Q: What does DFT (LDA) give for trigonal CrAsCl (space group P3m1) (remark: not the ground state)?
A: The formation energy is -0.3 eV/atom.

Q: What does PW91 give for orthorhombic Sr2CaWO6 (space group Pmmn) (remark: doubtful: it includes the strain energy of another functional's geometry)?
A: The formation energy is -2.8 eV/atom.

Task: estimate the DFT-PBEsol result for monoclinic PtAg (space group Pm) (at the lattice parameters of AuAg).
Answer: mean distance to the nearest neighbour 2.828 Å and mean distance from the Pt site to its 12 nearest neighbours 2.867 Å

Task: estimate the DFT-PBEsol result for ReO3-type WO3 (remark: doubtful: it includes the strain energy of another functional's geometry).
Answer: energy relative to the P6/mmm structure -0.06 meV/atom

Task: estimate the DFT-PBE result for Pb2CaCl6 (space group I4/mmm) (remark: without LO-TO splitting).
Answer: highest zone-center phonon 243 cm-1

Q: What does DFT-PBEsol give for orthorhombic Ge3Si11 (space group Imm2) (pressurized to 6 GPa) (remark: doubtful: the gap is so narrow that the bands may be inverted)?
A: The electron effective mass is 0.28 m_e.

Q: What does vdW-DF give for monoclinic LiV2O4 (space group P2/m)?
A: The formation energy is -2.5 eV/atom.

Q: What does SevenNet-0+D3(BJ) (machine-learned potential) give for cubic ordered Sc0.75Al0.25N (space group P-43m) (-1.5% [110] uniaxial strain) (remark: without LO-TO splitting)?
A: The highest zone-center phonon is 693 cm-1.

Task: estimate the DFT-PBE result for a two-dimensional structure of SnS (in-plane strain: +1.5%, biaxial).
Answer: energy relative to the unstrained cell 2.062 meV/atom and mean in-plane stress, positive in tension 0.606 N/m

Q: What does DFT-r2SCAN give for Y3Si6N11 (space group P4bm) (+1.5% biaxial strain in the (001) plane)?
A: The hole mass (harmonic mean over directions) is 1.699 m_e, the energy relative to the unstrained cell is 6.097 meV/atom and the mean in-plane stress, positive in tension is 5.703 GPa.

Task: estimate the SevenNet-l3i5 (machine-learned potential) result for L21 AuAgZn2.
Answer: lowest optical phonon at the zone centre (negative if imaginary) 82.11 cm⁻¹

Task: estimate the RPBE result for rhombohedral RbLiFBr (space group R3m) (remark: doubtful).
Answer: hole mass (harmonic mean over directions) 1.613 m_e